InGaO3 (Cm); DFT-PBEsol; calculated band gap: 1.19 eV; vs experimental value: InGaO3 (β-Ga2O3 type, C2/m): band gap = 3.3 eV (approximate)
InGaNAs, film with its surfaces parallel to the (11-20) planes, about 7 Å thick (on the ordered crystal's own axes), with Sb for the outermost As; DFT-HSE06; calculated band gap: 0.46 eV